r²SCAN+rVV10 with HSE06 band edges run on wurtzite CdS [P63mc], interstitial Ni (remark: a lower state may be missing; less sure for a partly filled d or f shell) finished: transition level above valence band (+2/+1) = 0.43 eV, transition level below conduction band (+2/+1) = 1.80 eV, transition level above valence band (+1/0) = 1.79 eV, transition level below conduction band (+1/0) = 0.44 eV